First-principles data

Compound  System  Method  Remark  Result
α-cristobalite SiO₂(101) at 4.9 OCH₃/nm²  etch step (*O)3Si(OCH3) + HF(g) → (*O)3SiF + CH3OH(g) (HF replacing OCH3), in-plane cell area of 1.63 nm²  r2SCAN+rVV10  -  r(Si–F) (newly formed bond, product) 1.58 Å
β-Si₃N₄(0001) at surface densities of 6.0 Cl nm⁻² and 6.0 NH nm⁻²  etch step (*N)2(*NH)SiCl + HF(g) + HF(g) → (*N)2SiClF + *NH2 + HF(g) (HF breaking the Si-N back bond (to *NH), with a second HF as the proton's relay), in-plane cell area of 1.50 nm²  r2SCAN+rVV10  the path runs on past a lower adduct  r(Si–F) (newly formed bond, product) 1.64 Å; r(N–H) (newly formed bond, product) 1.01 Å